## Pb₃SSn₂Te₄ (R3m)
GGA-PBEsol results
remark: without LO-TO splitting
ω_max(Γ): 181 cm⁻¹

## Pd2CuAl3 (P-3m1)
EAM (force field) results
remark: without LO-TO splitting
ω_max(Γ): 255 cm⁻¹

## CuTi₅ (Cmmm)
EAM (force field) results
remark: without LO-TO splitting
ω_max(Γ): 293 cm⁻¹

## hafnium diantimonide (HfSb₂) (I4/mcm)
PET-OMat-S (machine-learned potential) results
remark: without LO-TO splitting
ω_max(Γ): 189 cm⁻¹

## AuHfZn₄ (P6/mmm)
GGA-PBEsol results
remark: without LO-TO splitting
ω_max(Γ): 227 cm⁻¹

## CoLa₄Te₂ (I4/mmm)
PET-OMat-S (machine-learned potential) results
remark: without LO-TO splitting
ω_max(Γ): 151 cm⁻¹

## Au₈Ge (I4/mmm)
PET-OMat-S (machine-learned potential) results
remark: without LO-TO splitting
ω_max(Γ): 116 cm⁻¹

## Sr5O4 (I4/m)
GGA-PBEsol results
remark: without LO-TO splitting
ω_max(Γ): 333 cm⁻¹

## AlInS₂ (C2/m)
DFT-LDA results
remark: without LO-TO splitting
ω_max(Γ): 530 cm⁻¹

## Sc₃Si₂Zn₄ (P-62m)
PET-OMat-S (machine-learned potential) results
remark: without LO-TO splitting
ω_max(Γ): 317 cm⁻¹

## Cu₄PdZn₅ (P4/mmm)
GGA-PBEsol results
remark: without LO-TO splitting
ω_max(Γ): 209 cm⁻¹

## BaITe (Immm)
GGA-PBEsol results
remark: without LO-TO splitting
ω_max(Γ): 175 cm⁻¹

## Ga₂Ni₅Pt₂ (C2/m)
GGA-PBEsol results
remark: without LO-TO splitting
ω_max(Γ): 254 cm⁻¹

## CCr₂La₂Si₂ (I4/mmm)
GGA-PBEsol results
remark: without LO-TO splitting
ω_max(Γ): 569 cm⁻¹

## CGaZr₂ (R3m)
PET-OMat-S (machine-learned potential) results
remark: without LO-TO splitting
ω_max(Γ): 568 cm⁻¹

## FePt3Ni4 (Immm)
GGA-PBEsol results
remark: without LO-TO splitting
ω_max(Γ): 254 cm⁻¹

## Y2BiTe (R-3m)
GGA-PBEsol results
remark: without LO-TO splitting
ω_max(Γ): 167 cm⁻¹

## As₂GaIn₄Sb₃ (I-4m2)
PET-MAD-S 1.6 (machine-learned potential) results
remark: without LO-TO splitting
ω_max(Γ): 231 cm⁻¹

## FeNi₂ (Cmcm)
EAM (force field) results
remark: without LO-TO splitting
ω_max(Γ): 449 cm⁻¹

## PdRh₂Sn (I4/mmm)
GGA-PBEsol results
remark: without LO-TO splitting
ω_max(Γ): 225 cm⁻¹

## As₄MoV (Cm)
PET-OMat-S (machine-learned potential) results
remark: without LO-TO splitting
ω_max(Γ): 303 cm⁻¹

## N₂NbY (P6₃/mmc)
PET-OMat-S (machine-learned potential) results
remark: without LO-TO splitting
ω_max(Γ): 616 cm⁻¹

## ScHfRuCo (F-43m)
GGA-PBEsol results
remark: without LO-TO splitting
ω_max(Γ): 254 cm⁻¹

## Bi₅Se₈ (F-43m)
GGA-PBEsol results
remark: without LO-TO splitting
ω_max(Γ): 170 cm⁻¹

## CdPb₃S₂Se₂ (R-3m)
PET-OMat-S (machine-learned potential) results
remark: without LO-TO splitting
ω_max(Γ): 222 cm⁻¹

## RuSe₄W₂ (P-1)
GGA-PBEsol results
remark: without LO-TO splitting
ω_max(Γ): 307 cm⁻¹

## Al₃CuY₂ (P6₃/mmc)
GGA-PBEsol results
remark: without LO-TO splitting
ω_max(Γ): 373 cm⁻¹

## Mg₂OSc₆ (Fm-3m)
MACE-MPA-0 (machine-learned potential) results
remark: without LO-TO splitting
ω_max(Γ): 331 cm⁻¹

## CaGa₂Pt₂ (I4/mmm)
PET-OMat-S (machine-learned potential) results
remark: without LO-TO splitting
ω_max(Γ): 192 cm⁻¹

## Pd₅V (Cmmm)
PET-OMat-S (machine-learned potential) results
remark: without LO-TO splitting
ω_max(Γ): 214 cm⁻¹

## Cu2InSe2S (Cc)
GGA-PBEsol results
remark: without LO-TO splitting
ω_max(Γ): 317 cm⁻¹

## Ca3Ni2Sn4 (C2/m)
GGA-PBEsol results
remark: without LO-TO splitting
ω_max(Γ): 236 cm⁻¹